DFT results

compound  space group  case  theory  computed energy gap [eV]  measured
Zr<sub>2</sub>CuAs<sub>2</sub>  P6<sub>3</sub>/mmc, #194  -  MS-PBEl  0.0  -
infinite-layer CaCuO<sub>2</sub>  -  +1.8% [001]/[100] shear strain  PBEsol+DMFT  0.0  unstrained CaCuO2 (P4/mmm): band gap 1.5 eV
SrCoCuZn  R3m, #160  -  HSE12s  0.0  -
Rh<sub>8</sub>Ge  I4/mmm, #139  (110)-plane biaxial strain: +3%  HISS  0.0  -
C3H6N8  P-1  at 1 GPa  HSE06+D3(BJ)  5.2  -
nitronium nitrate (dinitrogen pentoxide)  P6<sub>3</sub>/mmc, #194  -  TPSS  1.2  -
Al<sub>2</sub>F<sub>3</sub>  C2/m, #12  cell parameters taken from In<sub>2</sub>F<sub>3</sub>  evGW@r2SCAN  1.8  -
silicon diselenide  P-3m1, #164  -  HSE06+D3(BJ)  1.0  SiSe2 (phase not stated): band gap 2.4 eV